Computed values

compound	space group	system	theory	result
ZnSiP2	I-42d	on the lattice of ZnGeP2	DFT (PBE)	mean distance to the nearest neighbour 2.342 Å; mean distance from the Si site to its 4 nearest neighbours 2.312 Å
NiSe	-	sheet	DFT (PBE)	mean distance to the nearest neighbour 2.340 Å; height between the outermost atoms 2.591 Å; lattice constant a 3.897 Å; mean distance from the Ni site to its 8 nearest neighbours 2.547 Å
ordered BiI₀.₅Br₀.₅	Cm	applied [100]–[010] shear of +4.5%	PBE+D3(BJ)	mean distance to the nearest neighbour 3.002 Å; shortest distance from Bi to its first shell of neighbours 2.929 Å; longest distance from Bi to its first shell of neighbours 3.128 Å
Hf₅CN₄	R3̄m	under uniaxial strain of +2% in the [0001] direction, other dimensions fixed	DFT (PBEsol)	mean distance to the nearest neighbour 2.262 Å; shortest distance from C to its first shell of neighbours 2.267 Å; longest distance from C to its first shell of neighbours 2.267 Å
GeInSbTe₄	-	freestanding sheet	DFT (PBE)	mean distance to the nearest neighbour 2.954 Å; height between the outermost atoms 10.90 Å; lattice constant a 4.284 Å; mean distance from the In site to its 6 nearest neighbours 3.035 Å
brookite titanium dioxide	Pbca	(001) in-plane biaxial strain of -4.5%, no out-of-plane cell relaxation	DFT (PBE)	mean distance to the nearest neighbour 1.850 Å; shortest distance from Ti to its first shell of neighbours 1.841 Å; longest distance from Ti to its first shell of neighbours 2.014 Å
thallium gallium telluride (TlGaTe₂)	-	freestanding sheet, -1.5% in-plane uniaxial strain perpendicular to the shortest lattice vector	DFT (PBEsol)	mean distance to the nearest neighbour 2.687 Å; height between the outermost atoms 5.352 Å; shortest distance from Te to its first shell of neighbours 2.692 Å; longest distance from Te to its first shell of neighbours 2.847 Å; transverse strain in the plane 0.394 %
Ba₂CaTi₃O₉ (barium calcium titanium oxide)	P4/mmm	using the Ba₂SrTi₃O₉ cell parameters	DFT (PBEsol)	mean distance to the nearest neighbour 2.118 Å; mean distance from the Ca site to its 12 nearest neighbours 2.732 Å
TiMoN2	P63/mmc	on the lattice of WMoN2	DFT (LDA)	mean distance to the nearest neighbour 2.149 Å; mean distance from the Ti site to its 6 nearest neighbours 2.185 Å
ordered Cd₀.₅Zn₀.₅SnO₃	R3	using the CdZnGe₂O₆ cell parameters	DFT (r2SCAN)	mean distance to the nearest neighbour 1.975 Å; mean distance from the Sn site to its 6 nearest neighbours 2.013 Å
ordered ZrSTe₀.₇₅Se₀.₂₅	-	freestanding sheet	DFT (LDA)	mean distance to the nearest neighbour 2.611 Å; height between the outermost atoms 3.248 Å; lattice constant a 7.395 Å; mean distance from the Zr site to its 6 nearest neighbours 2.667 Å
Li₂TaVO₆ (lithium tantalum vanadium oxide)	R3	under uniaxial strain of +3% in the [0001] direction, other dimensions fixed	DFT (PBE)	mean distance to the nearest neighbour 1.863 Å; shortest distance from Ta to its first shell of neighbours 1.877 Å; longest distance from Ta to its first shell of neighbours 1.877 Å